| Formula | Symmetry | Method | Result |
|---|---|---|---|
| Ba<sub>2</sub>Sr<sub>3</sub>Mn<sub>5</sub>O<sub>15</sub> (barium strontium manganese oxide) | P4/mmm | r2SCAN+U | energy of formation -2.46 eV/atom |
| Re<sub>2</sub>Ni<sub>2</sub>Ir intermetallic | Cmcm | r2SCAN meta-GGA | shear modulus 144 GPa; Young's modulus 378 GPa |
| KLaIrH<sub>5</sub> (potassium lanthanum iridium hydride) | P4/nmm | r2SCAN meta-GGA | energy of formation -0.60 eV/atom |
| Zr2NiC2 | I4/mmm | r2SCAN meta-GGA | shear modulus 116.6 GPa; Young's modulus 292 GPa |